Computed values

- diamond (carbon), N interstitial defect: r2SCAN meta-GGA (remark: the spin is unsure; a lower state may be missing) number of singly occupied orbitals in the +1 charge state 0.0, number of singly occupied orbitals in the 0 charge state 1, number of singly occupied orbitals in the -1 charge state 0.0, N site-projected magnetic moment inside the PAW augmentation sphere, defect charge 0 -0.01 μ_B
- B-Nb2O5 (C2/c), interstitial Al: r2SCAN meta-GGA (remark: a lower state may be missing) number of singly occupied orbitals in the +3 charge state 0.0, number of singly occupied orbitals in the +2 charge state 1